| formula | case | method | remark | gallium-71 quadrupolar coupling C_Q [MHz] | quadrupole asymmetry parameter η |
|---|---|---|---|---|---|
| amorphous indium-gallium oxide (2:1 In:Ga) | Ga atom (with a share of the trapped electrons; neighbours O at 1.96, 2.00, 2.02 and 2.02 Å; nearest metal In at 2.77 Å; 1.91 Å from the defect) at an O vacancy holding one H (charge -1; as H on metal; the missing O was bonded to 1 In and 2 Ga; nearest metals In at 1.7 Å, Ga at 1.9 Å, Ga at 2.4 Å, In at 3.2 Å and Ga at 3.4 Å) | HSE06 on r2SCAN geometries | such values missed their lab check; a learned potential made the glass; it may ionize in a larger cell; metals trap two of the electrons, and in HSE06 such forms are almost never as stable as charge +1 | 11.4 | 0.26 |
| amorphous Ga-Zn oxide (Ga:Zn = 2:1) | Ga atom (bonded to 4 O; 2.67 Å from the defect) at interstitial H (charge +1; as a hydroxyl; nearest metals Zn at 2.4 Å, Ga at 2.4 Å, Ga at 2.5 Å, Zn at 2.6 Å and Ga at 2.7 Å) | r²SCAN | such values missed their lab check; a learned potential made the glass; the sign means little, as η is near 1 | -10.8 | 0.91 |